Calculated properties

LiGaS2 in #8 by PBEsol => GH 13.99 GPa, VRH-averaged elastic modulus E 39.02 GPa, Poisson's ratio νH in the Hill approximation 0.394, polycrystalline P-wave velocity 4.948 km s⁻¹, polycrystalline shear wave velocity 2.067 km s⁻¹, ΘD (elastic) 266.4 K
LaLuCu2O5 in #8 by MACE-MPA-0 (machine-learned potential) => GH 45.30 GPa, VRH-averaged elastic modulus E 120.8 GPa, maximum zone-centre phonon frequency ω_max of the modelled cell 551.6 cm⁻¹, Poisson's ratio νH in the Hill approximation 0.334, polycrystalline P-wave velocity 4.973 km s⁻¹, polycrystalline shear wave velocity 2.485 km s⁻¹